Computed values

ωB97M-V/SMD//B3LYP-D4 run on Ga-O bond scission by aqueous HF2⁻ in Ga(OH)2(H2O)-OSi(OH)3 (a model cluster for Ga silicate), 3 additional explicit water molecules, 1 M etchant, pathway in which the metal first binds the incoming group (remark: this method missed its lab check; includes the metal's uptake of water; the metal may hold too few waters; forms with a further bridge, which can be much lower, were left out) finished: ΔG(separated reactants → Int3, 25 °C) with the bond unbroken and a new metal-bound group other than H₂O = -31.6 kJ mol⁻¹, ΔG‡ of TS4 (Ga–O bond scission) measured from the separated reactants at 25 °C = -26.9 kJ mol⁻¹, relative Gibbs energy of the post-reaction complex (25 °C, separated reactants as zero) = -31.9 kJ mol⁻¹
PBE0-D3(BJ)/SMD//B3LYP-D4 run on silicon nitride wet-etch step in which aqueous HF with H3PO4 breaks the Si-N bond of the model cluster SiF3-N(SiH3)2, associative reaction path, 1 M etchant as a preformed complex, 3 added explicit waters (remark: this method missed its lab check) finished: G(INT3, adduct) − G(separated reactants) at 25 °C = -10.6 kJ mol⁻¹, ΔG‡ of TS4 (Si–N bond scission) measured from the separated reactants at 25 °C = -0.9 kJ mol⁻¹, relative Gibbs energy of the post-reaction complex (25 °C, separated reactants as zero) = -30.6 kJ mol⁻¹